Calculated properties

| Formula | Symmetry | Case | Method | Remark | Result |
|---|---|---|---|---|---|
| InAl4BP6 | Cm | - | GFN1-xTB (tight binding) | - | volume 20.7 Å³ per atom |
| FeCo4Pt | No. 216 | - | TM | - | density of states within about 0.2 eV of the Fermi level 1.047 states/eV per atom; spin polarisation near the Fermi level -75.35 %; largest spin moment on one atom 2.878 μB |
| Ga2AlB2As5 | No. 44 | - | DFT-r2SCAN | - | lattice constant a 3.740 Å; lattice constant b 19.09 Å; lattice constant c 5.279 Å; density 4.958 g/cm³; mean distance to the nearest neighbour 2.214 Å |
| LaAuZnBi2 | No. 156 | - | DFT-r2SCAN | - | volume 29.9 Å³ per atom |
| Hf2Ta3Si4 | No. 14 | - | GAM | doubtful: it includes the strain energy of another functional's geometry | formation energy -1.09 eV per atom |
| ordered Mg2Sc3Hf0.5Zr0.5 | No. 139 | biaxial ε_∥ = -2%, (001) plane | rev-vdW-DF2 | - | density of states within about 0.4 eV of the Fermi level 1.127 states/eV per atom |
| C6H11NSe5 | No. 1 | - | r²SCAN+D3(BJ) | doubtful | hole mass (harmonic mean over directions) 3.461 m_e |
| Mn3WO6 | No. 148 | -1.5% uniaxial deformation along [11-20], cell otherwise fixed | rSCAN | not the ground state; doubtful | mean electron effective mass 1.78 electron masses |